Simulation summary

We ran HSE on C on O's site next to Sr on Hf's site in HfZrO4 in Pc (polar orthorhombic phase, Hf and Zr in alternate (001) planes, charge -1, spin 1/2, on the O site with 2 Hf and 1 Zr at a mean 2.11 Å, about C1 symmetry, nucleus: O with 2 Zr at 2.05 to 2.18 Å and 1 Hf at 2.12 Å, 2.83 Å from the atom with the most spin) and found that its isotropic ¹⁷O hyperfine coupling a is -12.9 MHz, its axial ¹⁷O hyperfine coupling b (A∥ = a + 2b) is -3.64 MHz, its quadrupole coupling eQVzz/h of ¹⁷O is 2.03 MHz, its field-gradient asymmetry η is 0.29, its net spin on the atom (in its Voronoi cell) is 0.026 electrons and its net s spin on the atom (in its PAW sphere) is 0.002 electrons.
We ran r2SCAN ΔSCF on an O atom (neighbours Zn at 1.94 Å (which has 3 O), Ga at 1.95 Å (4 O), Zn at 2.02 Å (4 O), Zn at 2.14 Å (5 O); 3.47 Å from the defect) at an O vacancy (charge +2; the missing O was bonded to 1 Ga and 3 Zn; nearest metals Zn at 2.3 Å, Zn at 2.4 Å, Zn at 2.7 Å, Ga at 3.0 Å and Ga at 3.5 Å) in amorphous Ga-Zn-O with Ga:Zn = 1:2 (remark: not checked against measurements; a learned potential made the glass; without the cell's charged background, about 0.2 eV higher per unit of positive charge) and found that its core-level O 1s binding-energy shift (relative to its element's mean in the defect-free film) is 0.38 eV.
When the point defect Sb<sub>Y</sub> in cubic Y<sub>2</sub>O<sub>3</sub> in Ia-3 (at the Y site with 6 O neighbors (average distance 2.28 Å), spin moment 1 μB in the -3 charge state and 0 μB in the -4 charge state) is calculated with r²SCAN (remark: it has rearranged away from the named sites; one charge is never the lowest (negative U); the same atoms are lower as another defect; this method missed its lab check), the transition level above valence band (-3/-4) is 4.33 eV and the transition level below conduction band (-3/-4) is 0.34 eV.
We ran CCSD(T)//ωB97X-D3(BJ) on gaseous PdCpF (name: (cyclopentadienyl)fluoropalladium) (remark: not checked against measurements; a ground state's spin is unsure; spin-contaminated) and found that its vertical ionization energy is 8.18 eV.